DFT results

## ZrFe$_4$Al$_8$ (I4/mmm)
r²SCAN results
density: 4.81 g/cm³
energy above competing phases: -30 meV/atom
cohesive energy: 4.46 eV/atom
states at Fermi level: 0.42 per eV per atom

## DySbTe$_3$ (R3m)
HSE06+D3 results
density: 7.18 g/cm³
energy above competing phases: 64 meV/atom

## ordered SnTe$_{0.25}$Se$_{0.75}$ (Pm)
r2SCAN+rVV10 results
density: 6.07 g/cm³
energy above competing phases: 15 meV/atom
cohesive energy: 3.45 eV/atom

## half-Heusler LiMgAs
r²SCAN results
density: 3.00 g/cm³
energy above competing phases: 323 meV/atom
cohesive energy: 2.62 eV/atom